{"formula": "NiAs-type NbS", "xc": "HSE06", "density of states N(E) averaged over approximately EF ± 0.2 eV [states/eV per atom]": 0.520, "⟨vF⟩ [10⁵ m/s]": 6.741}
{"formula": "La2Pt2Al", "sg": "Immm", "case": "lattice parameters set to La2Ni2Al values", "xc": "r2SCAN", "density of states N(E) averaged over approximately EF ± 0.2 eV [states/eV per atom]": 0.606}